1. a-HfO2/a-InGaZnO4 stack, O atom (bonded to 3 Ga at 1.88 to 2.00 Å; 2.9 Å from the defect's centre; 4.8 Å into the amorphous InGaZnO4 from the other interface) at an O vacancy (charge 0; 6.5 Å into the amorphous InGaZnO4 from the interface) in a stack: HSE06 (remark: one small model of the interface) ground-state intrinsic atomic orbital charge q_IAO of O -0.76 e
2. 4H-SiC (space group P63mc), As on Si's site next to Ti on Si's site, 4H polytype, charge 0, spin 1/2, on the hexagonal site of Si and the quasi-cubic site of Si, about Cs symmetry, nucleus: Si with 4 C at 1.84 to 1.91 Å, 3.0 Å from the atom with the most spin: HSE06 net spin within the atom's Voronoi cell 0.010 electrons, s-projected spin magnetization within the atom's PAW sphere 0.005 electrons, local p-channel spin population (PAW-sphere projection) 0.003 electrons, d-orbital spin population in the atom's PAW sphere 0.002 electrons
3. a-InGaO (In:Ga = 1:1), O atom (bonded to 2 In and 2 Ga; 3.06 Å from the defect) at an O vacancy with one H 3.3 Å away (charge -1; as H on metal; the missing O was bonded to 1 In and 2 Ga; the metals nearest to the vacant site are In at 1.5 Å, Ga at 1.7 Å, Ga at 2.7 Å, Ga at 3.5 Å and In at 3.7 Å): HSE06 on r2SCAN geometries (remark: such values missed their lab check; a learned potential made the glass; metals trap two of the electrons, and in HSE06 such forms are almost never as stable as charge +1) C_Q(¹⁷O) -2.57 MHz
4. wurtzite ZnO with Na on 8.33% of the cation sites and B on 8.33% of the cation sites, stress-free, one quasi-random Zn40Na4B4O48 cell: HSE06 (remark: not checked against measurements) lattice constant a 3.259 angstrom, lattice parameter c 5.146 angstrom
5. OH-terminated amorphous SiO2 (4.1 OH nm⁻²), N atom (in C6H18N3Sn; bonded to 2 C and Sn; one of 3 alike) of the adsorbed product of the step O-H* + Sn(NMe2)4 → O-Sn(NMe2)3* + HNMe2, adsorbed at an areal density of 0.69/nm²: HSE06 ΔSCF on r2SCAN+rVV10 geometries (remark: not checked against measurements; one small patch, and a learned potential made the glass; the surface is metastable, as it has a lower form; the product may have lower forms) N 1s binding energy shift with respect to N bound to 2 C and one Sn in gas-phase TDMASn 0.59 eV
6. protonolysis reaction Ta(OH)3I2(g) + H2O(g) → Ta(OH)4I(g) + HI(g): ωB97X-D3(BJ) ΔSTS (298 K, 1 bar, singlet, step 2 of 2, vs. separated reactants) -150.9 J/(mol K), ZPE(TS) − ΣZPE(separated reactants) for step 2 of 2 on the singlet path -9.6 kJ mol⁻¹
7. bixbyite In2O3 (space group Ia-3), Sn on In's site next to interstitial O, in its lowest form at each charge: DD-r2SCAN (remark: not checked against measurements) lowest eigenvalue of the elastic dipole tensor in charge state -1, with the Fermi level at the VBM (positive for lattice expansion) 1.5 eV, middle eigenvalue of the elastic dipole tensor, charge state -1, EF at the valence band maximum (positive for lattice expansion) 8.0 eV, largest principal value of the elastic dipole tensor in charge state -1 with the Fermi level at the VBM (positive for lattice expansion) 9.3 eV
8. GaN(10-10):NH2,H (one NH2 per top Ga, one H per top N) with 4.1 NH2 nm⁻² → Cl, 0.99 nm² supercell: r2SCAN+rVV10 vacuum-level shift ΔE_vac from the unmodified surface, with the slab-interior potential as reference 0.79 eV
9. clean Mo(110), band of the rock of CH3 bonded to three Mo (mixed with the symmetric Mo-C stretch of CH3 bonded to three Mo; the lower in wavenumber of 2 such; one mode per cell) at the reacting site after the step GaMe3 → GaMe2* + Me*, 1.1 nm² surface cell: r2SCAN+rVV10 (remark: such values missed their lab check in r2SCAN+rVV10; the product may have lower forms) wave number (harmonic) 360 1/cm, harmonic frequency ω of the deuterated analog (D for H) 271 1/cm
10. [Ge(C6H5O3)(OH)5]²⁻ in aqueous solution, octahedral, singlet, ligand bound by 1 phenolic O; ligand, in any protonation state: maltolate: ωB97M-V/SMD//B3LYP-D4 with no outer waters ε_HOMO -8.122 eV, energy of the lowest unoccupied molecular orbital (which may be diffuse) 0.870 eV, Gibbs energy of solvation in a continuum solvent -915.2 kJ mol⁻¹, dipole moment about the center of mass 20.53 D
11. gaseous Mo(N(CH3)2)3(NH2NH): ωB97M-V//ωB97X-D3(BJ) ΔEST (triplet minus singlet) 28.8 kJ mol⁻¹
12. a Ge dangling bond (backed by two Si and one Ge) near the interface of SiO2 on relaxed Si0.5Ge0.5(001), 0.5 Å into the Si0.5Ge0.5 from interface 2, total charge 0, reaction: Ge• + H2O → Ge-OH + H: r2SCAN + harmonic transition-state theory (remark: one path at one site in one model; the released atom ends up bonded, not free; only H's modes are counted; no tunnelling; not checked against measurements) forward H/D kinetic isotope effect at 125 °C 5.9, forward H/D kinetic isotope effect at 400 °C 2.9, factor by which the reverse reaction is faster with hydrogen than with deuterium at 125 °C 2.3, factor by which the reverse reaction is faster with hydrogen than with deuterium at 400 °C 1.8
13. Mg-doped antipolar orthorhombic Pbca Hf0.75Zr0.25O2 with 6.25% Mg on the cation sites and 3.12% charge-compensating O vacancies on the O sites, zero stress, one Hf23Zr7Mg2O62 special quasirandom structure (SQS): HSE06 on r2SCAN+rVV10 geometries (remark: not checked against measurements) energy referenced to the polar Pca21 structure -8.9 meV per formula unit
14. amorphous In-Ga oxide (In:Ga = 2:1), In atom (bonded to 6 O at 2.13 to 2.25 Å) (the lower in coupling of 2 such), defect-free, quenched sample 4: r²SCAN (remark: such values missed their lab check, which had only other elements; a learned potential made the glass) C_Q (e²qQ/h) of ¹¹⁵In -70 MHz, asymmetry ηQ of the quadrupole coupling tensor 0.85
15. first intermediate (IM1) of the aqueous WO2(OH)-OWO2OH + H3PO4 reaction (W–O cleavage, WO3 cluster model), no further explicit waters, etchant at 1 mol/L, a path on which the metal first binds the new group; at this point: with the bond whole and a new group other than water on the metal: ωB97M-V/SMD//B3LYP-D4 Wiberg bond index of the W–O bond to the leaving group 0.72, IAO atomic charge at the W centre 2.12 e, IAO partial charge of the leaving oxygen atom -0.79 e
16. gas-phase dissociative electron attachment e⁻ + Te(NH2)(OtBu) → Te(OtBu)⁻ + NH2: ωB97M-V//ωB97X-D3(BJ) (remark: not checked against measurements) thermochemical threshold at 0 K 0.56 eV